Calculated properties

NaMo2O4 in P-1
functional: DD-r²SCANH with spin-orbit coupling
excess of the least direct gap over the band gap by DD-r2SCANH: 0.10 eV

BaMg5Sb4 in P-3m1
functional: DD-r²SCANH with spin-orbit coupling
excess of the least direct gap over the band gap by DD-r2SCANH: 0.87 eV

MgP4 in C2/c
functional: DD-r²SCANH
excess of the least direct gap over the band gap by DD-r2SCANH: 0.14 eV

RaHfN2 in P4/nmm
functional: DD-r²SCANH with spin-orbit coupling
excess of the least direct gap over the band gap by DD-r2SCANH: 0.14 eV

NaGe2N3 in Cm
functional: DD-r²SCANH with spin-orbit coupling
excess of the least direct gap over the band gap by DD-r2SCANH: 0.03 eV

KB2H7 in Imm2
functional: DD-r²SCANH
excess of the least direct gap over the band gap by DD-r2SCANH: 0.31 eV

Cs<sub>2</sub>Sn<sub>2</sub>O<sub>3</sub> in I2<sub>1</sub>3
functional: DD-r²SCANH with spin-orbit coupling
excess of the least direct gap over the band gap by DD-r2SCANH: 0.00 eV

Na2CdO2 in C2/c
functional: DD-r²SCANH with spin-orbit coupling
excess of the least direct gap over the band gap by DD-r2SCANH: 0.02 eV

RbSbTe<sub>2</sub> in R-3m
functional: DD-r²SCANH with spin-orbit coupling
excess of the least direct gap over the band gap by DD-r2SCANH: 0.42 eV

Rb<sub>2</sub>Cu<sub>2</sub>TiS<sub>4</sub> in P4<sub>2</sub>/mcm
functional: DD-r²SCANH with spin-orbit coupling
excess of the least direct gap over the band gap by DD-r2SCANH: 0.37 eV

BaBiO<sub>2</sub>I in Cmcm
functional: DD-r²SCANH with spin-orbit coupling
excess of the least direct gap over the band gap by DD-r2SCANH: 0.14 eV

NaClO<sub>4</sub>·H<sub>2</sub>O in C2/c
functional: DD-r²SCANH
excess of the least direct gap over the band gap by DD-r2SCANH: 0.00 eV

NbS4 in C2/m
functional: DD-r²SCANH with spin-orbit coupling
excess of the least direct gap over the band gap by DD-r2SCANH: 0.02 eV

BeSiO3 in Aem2
functional: DD-r²SCANH
excess of the least direct gap over the band gap by DD-r2SCANH: 0.20 eV

Al3SbSe4 in P21/m
functional: DD-r²SCANH with spin-orbit coupling
excess of the least direct gap over the band gap by DD-r2SCANH: 0.67 eV

Cs3CuC4 in R-3m
functional: DD-r²SCANH with spin-orbit coupling
excess of the least direct gap over the band gap by DD-r2SCANH: 0.03 eV